{"formula": "low-density amorphous structure of InGaZnO4 at 4.75 grams per cubic centimetre", "case": "O atom (bonded to 1 In and 2 Ga at 1.82 to 2.35 Å), pristine structure from quench run 8", "xc": "r²SCAN with semicore states", "remark": "such values missed their lab check; a learned potential made the glass", "electric quadrupole coupling constant C_Q of the O-17 nucleus [MHz]": 4.84}
{"formula": "amorphous indium gallium zinc oxide with an atomic ratio of In:Ga:Zn = 2:1:1", "case": "O atom (bonded to 1 Ga and 2 Zn; 3.32 Å from the defect) at interstitial H (charge -1; as a hydroxyl; nearest metals Zn at 2.5 Å, Zn at 2.6 Å, In at 2.6 Å, In at 2.8 Å and Ga at 2.8 Å)", "xc": "HSE06 on r²SCAN geometries", "remark": "such values missed their lab check; a learned potential made the glass; metals trap two of the electrons, and in HSE06 such forms are almost never as stable as charge +1; includes a lasting rearrangement of the glass", "electric quadrupole coupling constant C_Q of the O-17 nucleus [MHz]": 4.14}